Simulation summary

formula, space group, case, method, ΔEf [eV]
ScIn7N8, "C2/m, no. 12", "neutral scandium on the indium site (site 3 of 4), 32 atoms per supercell, pure elements as reference", PET-OMat-S (machine-learned potential), -4.10